Computed values

Pm-3m PrMg(100) on Fm-3m HfN(100); r2SCAN+rVV10; work of separation 1.63 J/m²; shortest distance across 2.24 Å; contact potential 1.43 eV
CdPSe$_3$/GeI$_2$ vdW heterojunction; r2SCAN+rVV10; binding energy 11.1 meV/Å²; spacing 3.69 Å; interface dipole 0.0194 eV
MoTe$_2$ (0001) [P6$_3$/mmc]/MnPS$_3$ (001) [C2/m] interface; r2SCAN+rVV10; work of separation 0.299 J/m²; shortest distance across 3.88 Å; interface dipole 0.103 eV
Y$_{0.5}$Bi$_{0.5}$ScO$_3$/KNb$_{0.5}$Sb$_{0.5}$O$_3$ heterojunction on a (001) K$_{0.5}$Ag$_{0.5}$NbO$_3$ substrate; a dielectric-dependent hybrid+SOC (remark: this method failed a lab check: barrier for electrons); electron barrier from the first layer into the second -0.773 eV
PrCd (110) [Pm$\bar{3}$m]/PtIn$_2$ (110) [Fm$\bar{3}$m] interface; r2SCAN+rVV10; work of separation 2.07 J/m²; shortest distance across 2.76 Å; contact potential -1.02 eV
Cu$_6$Sn$_5$ (100) [C2/c]/Os (0001) [P6$_3$/mmc] interface; r2SCAN+rVV10; work of separation 3.27 J/m²; shortest distance across 2.53 Å; contact potential -0.886 eV
Ru3Ag on amorphous ZrO2; r2SCAN (remark: a learned potential made the glass; this method failed a lab check: effective work function on HfO₂); effective work function 4.19 eV
NaTmS$_2$ (10$\bar{1}$4) [R$\bar{3}$m]/Bi$_2$Se$_3$O$_{10}$ (100) [C2/c] interface; r2SCAN+rVV10; work of separation 0.744 J/m²; shortest distance across 2.24 Å; interface dipole -1.43 eV